First-principles data

[r2SCAN+rVV10] BMe3 adsorbed on α-cristobalite SiO2(101) with 2.4 OSiMe3 and 2.4 OH per nm², molecularly adsorbed at 0.61 per nm² (remark: one of several forms of this termination): shortest nonbonded C···H distance between adsorbate C and surface H = 2.73 angstrom